## O3 adsorbed on bare WC(0001), ending in W, coverage 1.14 per nm², reacted: split into 3 × O (on W), 2 O-O bonds opened
r2SCAN+rVV10 results
nonlocal dispersion contribution to the adsorption energy: -0.32 eV